Q: What does HSE06 give for Cu5Ga (space group Cmmm) (+2% biaxial strain in the (001) plane) (remark: without LO-TO splitting)?
A: The highest zone-center phonon frequency is 224 cm-1.

Q: What does r²SCAN give for MgPb4S4Se (space group C2/m)?
A: The formation energy is -0.85 eV/atom.

Task: estimate the BEEF-vdW result for Nb2Rh (space group I4/mcm, No. 140).
Answer: formation energy -0.24 eV/atom

Task: estimate the HSE06 result for KPt2Se3 (space group R-3m, No. 166).
Answer: volume 26.2 Å³/atom

Task: estimate the WC result for Mg2AgInSe4 (space group I-42m, No. 121) (biaxially strained by +1.5% in the (100) plane).
Answer: calculated smallest direct gap 0.971 eV

Q: What does HISS give for InGa3Al4As8 (space group R3m)?
A: The mean electron effective mass is 0.11 m_e.

Q: What does MS-B86bl give for HgMg2SSe2 (space group P3m1)?
A: The volume is 26.7 Å³/atom.

Q: What does PET-MAD-S 1.6 (machine-learned potential) give for Cu2AlGaSTe3 (space group P1, No. 1)?
A: The volume is 24.9 Å³/atom.